DFT results

At the SCAN level, a 2D sheet of InTe shows an electron affinity (EA) of 4.0 eV.
At the r²SCAN level, SrBe2P2 (I4/mmm) shows an a of 3.675 Å and a lattice parameter c of 12.47 Å.
According to MACE-MPA-0 (machine-learned potential), Au replacing Pt (next to 1 Al, 7 Pt and 4 Zn) in Pt5Zn2Al (Pbam) (on 1 of 20 sublattice sites) has an energy of substitution of 0.5 eV.
At the LDA level, the (100) surface of KAuCl2 (C2/m) (4.1 Å film) shows an E_vac − E_VBM of 6.3 eV.
At the HSE06 level, a (010) slab of Mn2SbVO6 (P21/c) (film thickness 5.4 Å) (remark: not the ground state) shows a surface formation energy of 0.6 J m-2.
At the LDA level, a (001) slab of MnP-type NiSi (film thickness 8.3 Å) shows a mean density of states in a window of roughly ±0.2 eV centred on EF of 0.467 states/eV per atom.
According to LDA, neutral antisite Cu on the Zn sublattice in AuCu2Zn (P4/mmm) (vs. pure elements, 32 atoms/cell) (remark: doubtful: it includes the strain energy of another functional's geometry) has a ΔEf of 0.5 eV.
According to rVV10, Te substituting for Se (6-fold site) in rhombohedral Bi2Se3 (R-3m) (1 in 21) has an energy of substitution of 0.5 eV.
According to DSH, ordered W0.25Mo0.75S1.5Te0.5 (Pm) has a calculated maximum bandgap in the neighbourhood of the Fermi energy of 1.283 eV and a calculated E_gap (HOMO-LUMO) of 1.283 eV.
At the EV93 level, MgTi2Ga2 (P4/mbm) shows a mean density of states in a window of roughly ±0.2 eV centred on EF of 0.643 states/eV per atom.
At the r²SCAN level, ordered Cu3VS2Te1.5Se0.5 (Cm) shows a theoretical density of 5.069 g cm⁻³, an avg. NN distance rNN of 2.307 Å, an a of 13.48 Å, a b of 8.129 Å, a lattice parameter c of 7.744 Å and a conventional-cell β of 124.0 degrees.
At the r²SCAN+rVV10 level, VW3Co4Ge4 (Pm) shows an E_form of 0.0 eV/atom.
According to r²SCAN+SOC, the (110) surface of HfTaW2Si2 (Fmm2) (8.7 Å film) (remark: doubtful: it includes the strain energy of another functional's geometry) has a surface formation energy of 2.5 J m-2.
According to HSE06, the (110) surface of Ca5Zn4Ge (P4/mmm) (5.1 Å film) has a calculated energy band gap of 0.0 eV.
At the mBEEF level, a neutral F interstitial in Mg2CdZn4O7 (Cm) (28-atom cell) shows a total spin moment ms of the cell of 0.997 μ_B and a maximum local spin moment of 0.163 μ_B.
According to HSE06, Er replacing In in 3R-CuInO2 (on 1 of 7 sublattice sites) (remark: doubtful) has a calculated maximum bandgap in the neighbourhood of the Fermi energy of 1.986 eV and a calculated E_gap (HOMO-LUMO) of 1.986 eV.